Calculated properties

- Ti2InC in P63/mmc, Cd substituting for In, 1 in 8: GGA-PBEsol substitution energy 0.57 eV
- zinc-blende cadmium telluride in F-43m, point defect Ga(Cd), 1-in-16 replacement: PET-OMat-S (machine-learned potential) substitution energy 0.59 eV
- Si2GeSn in P-4m2, As substituting for Sn, 1 in 8: r²SCAN substitution energy 0.38 eV
- Ga2Al3Sb5 in C2, Cd substituting for Ga, 1 in 6: GGA-PBEsol (remark: doubtful) substitution energy 0.63 eV
- SrAl4 in I4/mmm, La substituting for Sr, 1 in 5: revTPSS (remark: doubtful: it includes the strain energy of another functional's geometry) substitution energy -0.61 eV
- RhCoAl2 in P4/mmm, point defect Mn(Rh), 1-in-8 replacement: MACE-MPA-0 (machine-learned potential) substitution energy 1.72 eV
- GaAl2PAs2 in Cm, point defect Se(P), 1-in-6 replacement: DFT-LDA (remark: doubtful: it includes the strain energy of another functional's geometry) substitution energy 0.59 eV
- Ga4Te2SeS in P3m1, point defect Ge(Ga) (site 1 of 4), 1-in-16 replacement: PBEsol+D3(BJ) (remark: doubtful: it includes the strain energy of another functional's geometry) substitution energy 1.31 eV
- Th3Al2 in P4/mbm, point defect Y(Th) (14-fold site), 1-in-18 replacement: AM05 (remark: doubtful: it includes the strain energy of another functional's geometry) substitution energy 0.26 eV
- Ba2LaCu3O6 in P4/mmm, Rb substituting for Ba, 1 in 4: GGA-PBEsol substitution energy 3.47 eV
- D019 trititanium aluminide, point defect Si(Al), 1-in-6 replacement: DFT-LDA (remark: doubtful: it includes the strain energy of another functional's geometry) substitution energy -0.97 eV
- Al5As4Sb in R3m, point defect Hg(Al) (site 1 of 5), 1-in-20 replacement: GGA-PBEsol substitution energy 1.22 eV